DFT results

AlBAs2 (P-4m2), -3% biaxial strain in the (100) plane by DFT-r2SCAN => calculated VBM–CBM gap 0.29 eV
MgLaNi2P2 (P-3m1) by optB88-vdW => calculated VBM–CBM gap 0.00 eV
AuBO₂ (No. 9) by M11 => calculated VBM–CBM gap 7.71 eV
Zr₂S₄Br₃Cl (No. 1) by rev-vdW-DF2 => calculated VBM–CBM gap 1.35 eV
Mo₃TaSe₆Te₂ (No. 10) by rev-vdW-DF2 => calculated VBM–CBM gap 0.00 eV
ordered GaSe₀.₇₅S₁.₂₅ (No. 1), +2.4% (001) biaxial strain by DFT-PBEsol => calculated VBM–CBM gap 0.85 eV
Al₃BP₃As (No. 25) by HSE12 => calculated VBM–CBM gap 1.66 eV
InAl3Sb2As2 (Cm), +0.8% biaxial strain in the (010) plane by r²SCANh => calculated VBM–CBM gap 0.70 eV
Cs₃Ag₃As₂ (No. 166) by MVS => calculated VBM–CBM gap 1.84 eV
SrMnGe (P4/nmm), +2% uniaxial strain along [001] by PBEsol+DMFT => calculated VBM–CBM gap 0.00 eV
cristobalite-type PNO (No. 24), -1% (010) biaxial strain by DFT-HSE06 => calculated VBM–CBM gap 6.70 eV
Cd2SSe (P-4m2), +3% biaxial strain in the (110) plane by evGW@r²SCAN => calculated VBM–CBM gap 1.66 eV